Simulation summary

## NaVN2 (space group R-3m)
DFT (r2SCAN) results
G-modulus: 112.4 GPa
E-modulus: 273 GPa

## RuO(SeO3) (space group C2/m)
HSE06+D3 results
magnetic moment: 0.00 μ_B/atom